Calculated properties

Cl segregated to the Σ3 (112)[1-10] coherent twin STGB in body-centred cubic Mo, 1.37 solute atoms per nm² by DFT-PBEsol (remark: the same calculation in r2SCAN missed its lab check) -> ΔE_seg of the lowest-energy segregation site vs. the most stable bulk Mo site (negative = favourable) -0.50 eV